{"compound": "EuB2O4", "space_group": "C2/c", "method": "DFT-HSE06", "theoretical E_g (direct) [eV]": 3.22, "bandgap calculated with spin–orbit coupling (SOC) [eV]": 3.03}
{"compound": "AgMo2(PO4)3", "space_group": "C2/c", "system": "(100) surface", "method": "r2SCAN+rVV10", "surface energy γ [J/m^2]": 0.93}
{"compound": "Be2ZnN2", "space_group": "R-3m", "method": "DFT-r2SCAN", "formation enthalpy [eV/atom]": -0.71}
{"compound": "CoMn", "space_group": "P4/nmm", "system": "(001) slab", "method": "RPBE", "adsorption energy of atomic hydrogen at the GGA-RPBE level [eV]": -0.17}
{"compound": "Ca6HgI12", "space_group": "R-3", "method": "r2SCAN, without spin-orbit coupling, over all directions", "electron effective mass [m0]": 0.90}
{"compound": "N3H12CsSn4Cl12", "space_group": "P1", "method": "r2SCAN+rVV10", "density [g/cm3]": 2.77, "formation energy with respect to competing phases [meV/atom]": 14, "cohesive energy (E_coh) [eV/atom]": 3.27}
{"compound": "Al2Si2O7", "space_group": "Aea2", "method": "DFT-r2SCAN", "K_0 [GPa]": 60}
{"compound": "Ag4Hg4V3O16As", "space_group": "Pm", "method": "DFT-HSE06", "theoretical E_g (direct) [eV]": 2.91, "bandgap calculated with spin–orbit coupling (SOC) [eV]": 2.64}
{"compound": "La4YON4", "space_group": "Cm", "method": "r2SCAN+rVV10", "formation enthalpy [eV/atom]": -2.01}
{"compound": "V2CuAg5O8", "space_group": "P1", "system": "(012) slab", "method": "DFT-r2SCAN", "surface energy γ [J/m^2]": 0.46}
{"compound": "Sr4SiTeSe", "space_group": "Pnma", "method": "DFT-HSE06", "theoretical band gap [eV]": 0.90}
{"compound": "Ge2NbF9", "space_group": "P-3c1", "method": "DFT-HSE06", "theoretical E_g (direct) [eV]": 4.39, "bandgap calculated with spin–orbit coupling (SOC) [eV]": 4.36}